DFT results

Within r2SCAN molecular dynamics, one impact of a neutral 14.3 eV Xe atom on clean (111) surface of platinum (snapshot at maximum force on the projectile, 45° off normal, 0 K slab, initial line of flight 1.84 and 1.91 Å from two outermost-layer Pt atoms) (remark: one trajectory, not a mean) is found to have a force acting on the projectile of 14.7 eV/Å, a distance r from the incident particle to the nearest Pt atom of 2.10 Å, a signed depth of the projectile from the uppermost host atom (positive downward) of -1.56 Å and a kinetic energy E_kin of the bombarding particle of 6.22 eV. One impact of a neutral 5 eV Cl atom on single layer of MoS2 (incident along the normal, aimed at a point 0.1 Å from the highest Mo atom, on a line that passes 1.77 Å from S at the top and 1.80 Å from S at the top, slab at 0 K, at the moment of the greatest force on the projectile) was studied in r2SCAN molecular dynamics (remark: one trajectory, not a mean), where its force acting on the projectile equals 7.9 eV/Å, its distance r from the incident particle to the nearest S atom equals 2.08 Å, its signed depth of the projectile from the uppermost host atom (positive downward) equals -1.17 Å and its kinetic energy E_kin of the bombarding particle equals 0.74 eV.